First-principles data

Task: estimate the r²SCAN+rVV10 result for La3AuS6 in P-1.
Answer: elastic constant (C24) -4.1 GPa, elastic constant (C25) -6.7 GPa, elastic constant (C26) -3.5 GPa, elastic constant (C34) -6.4 GPa, elastic constant (C35) -5.1 GPa and elastic constant (C36) -0.9 GPa

Q: What does r²SCAN give for monoclinic niobium oxide (Nb$_{3}$O$_{5}$) in Cc?
A: The hole mass (at 2° from c) is 3.2 m_e, the hole mass (along b) is 3.6 m_e and the hole mass (at 2° from the normal to the bc plane) is 6.5 m_e.

Task: estimate the r²SCAN result for SrRhGa4Ge2 in P4/mmm.
Answer: permittivity at 633 nm (ε1) -1.1 and permittivity at 633 nm (ε2) 23

Q: What does r²SCAN+U+rVV10 give for rhombohedral cadmium cobalt chloride (Cd$_{3}$CoCl$_{8}$) in R$\bar{3}$m?
A: The hole mass (in the ab plane) is 3.8 m_e and the hole mass (along c) is 2.4 m_e.